trigonal ZrTiSe2Te2 in P3m1
functional: r²SCAN+D3(BJ)
lowest Γ-point phonon frequency excluding acoustic modes (imaginary reported as negative): 25.08 cm^-1

monoclinic InGa2Te2Se in Cm, -1.5% isotropic strain within the (001) plane
functional: r²SCAN+D3(BJ)
atomic volume: 30.2 A^3/atom

tetragonal La2Ni4ZnGe3 in P-4m2
functional: DFT-HSE06
formation energy from the elements: -0.66 eV atom⁻¹

Cs3Rb5Te4 in Pm
functional: r²SCAN+D3(BJ)
CBM effective mass: 0.29 m_0

Rh3Al5 in P4mm
functional: PET-OMat-S (machine-learned potential)
second-order elastic constant C44: 18.86 GPa
Poisson's ratio ν_H in the Hill approximation: 0.357
v_L (polycrystal): 5.265 km s⁻¹
speed of sound (shear waves, polycrystal): 2.486 km s⁻¹
θ_D from elastic constants: 338.2 K

orthorhombic ordered Ga0.5Al0.5N in Pmmn, -1% isotropic strain within the (100) plane
functional: DFT-r2SCAN
a: 2.933 angstrom
b: 4.087 angstrom
cell parameter along the c axis: 5.796 angstrom
volumetric mass density: 5.962 g/cm3
average nearest-neighbour interatomic distance: 2.028 angstrom
distance from nitrogen to the closest atom in its first coordination shell: 2.015 angstrom

Ta2AlC MAX phase in P63/mmc
functional: DFT-r2SCAN
remark: without LO-TO splitting
highest Γ-point phonon frequency: 667 cm^-1

tetragonal Ag2Rh5 in I4/mmm
functional: PET-OMat-S (machine-learned potential)
lowest Γ-point phonon frequency excluding acoustic modes (imaginary reported as negative): 63.39 cm^-1

tetragonal ZrAuGe2 in P4/mmm
functional: DFT-HSE06
Fermi velocity averaged over the Fermi surface: 8.199 10⁵ m/s

Ta2V2GeSi in P4mm
functional: SevenNet-0 (machine-learned potential)
lowest Γ-point phonon frequency excluding acoustic modes (imaginary reported as negative): 76.36 cm^-1

BaSr2ZrAl2O9 in P-3m1, +0.5% biaxial strain in the (0001) plane
functional: DFT-r2SCAN
lattice strain Δd/d_0 of the (0001) planes: -0.353 %

monoclinic SrCaI3Br in C2/m
functional: DFT (LDA)
remark: doubtful: it includes the strain energy of another functional's geometry
formation energy from the elements: -2.09 eV atom⁻¹

trigonal Ta2Nb2CN in P3m1, +2% isotropic strain within the (0001) plane
functional: PET-MAD-S 1.6 (machine-learned potential)
energy relative to the unstrained structure: 11.93 meV/atom
average in-plane stress (tensile positive): 6.879 GPa

Pb2GeSi7 in R3m
functional: r²SCAN+rVV10
remark: doubtful: it includes the strain energy of another functional's geometry
formation energy from the elements: 0.30 eV atom⁻¹

tetragonal Pb4CGe3 in P-4m2
functional: HSE12
atomic volume: 27.8 A^3/atom

VMn2 in I4/mmm
functional: r²SCAN+SOC
electronic DOS in a window of about ±0.2 eV centered on the Fermi energy: 1.063 states/eV per atom

rhombohedral NiPt in R-3m, +0.75% isotropic strain within the (10-10) plane
functional: DFT-r2SCAN
atomic volume: 13.5 A^3/atom

orthorhombic Nb3V2Cr in Cmmm, +1.2% isotropic strain within the (001) plane
functional: DFT-PBEsol
electronic DOS in a window of about ±0.2 eV centered on the Fermi energy: 1.501 states/eV per atom
energy relative to the unstrained structure: 3.857 meV/atom
average in-plane stress (tensile positive): 2.936 GPa

rhombohedral Cs2Ge2O3 in R-3m
functional: DFT (LDA)
CBM effective mass: 0.31 m_0

chalcopyrite ZnSnAs2
functional: DFT-PBEsol
remark: without LO-TO splitting
highest Γ-point phonon frequency: 239 cm^-1

Ba2LuSbO6 in Fm-3m
functional: DFT-HSE06
theoretical electronic band gap: 5.36 eV

tetragonal BaScF5 in P4/mmm
functional: DFT-PBEsol
theoretical electronic band gap: 5.19 eV

orthorhombic MgSn3O4 in Pmm2
functional: r²SCAN+rVV10
remark: without LO-TO splitting
highest Γ-point phonon frequency: 622 cm^-1

hexagonal TiNiGa in P-62m
functional: AM05
electronic DOS in a window of about ±0.2 eV centered on the Fermi energy: 0.639 states/eV per atom

LaAgGa2 in R-3m
functional: DFT-r2SCAN
atomic volume: 22.6 A^3/atom

Zr2SSeTe2 in P3m1, +1.6% uniaxial strain along [11-20]
functional: optB88-vdW
atomic volume: 28.0 A^3/atom

tetragonal ZrIr2Pd in P4/mmm
functional: DFT-HSE06
remark: without LO-TO splitting
highest Γ-point phonon frequency: 218 cm^-1

tetragonal Lu2Zr2Ag in I4/mmm
functional: HSE03
atomic volume: 24.3 A^3/atom

tetragonal LaScPt2Zn in I-4m2
functional: HSEsol
atomic volume: 20.3 A^3/atom

rhombohedral RbK2LaBr6 in R3
functional: DFT-r2SCAN
remark: doubtful
hole effective mass m_h* harmonically averaged over directions: 8.183 m_0

orthorhombic Zr2Ta2SiGe in Cmcm
functional: DFT-r2SCAN
formation energy from the elements: -0.74 eV atom⁻¹

rhombohedral YIr2Zn in R3m, keeping the YCo2Zn lattice
functional: DFT-r2SCAN
electronic DOS in a window of about ±0.2 eV centered on the Fermi energy: 0.885 states/eV per atom
Fermi velocity averaged over the Fermi surface: 2.759 10⁵ m/s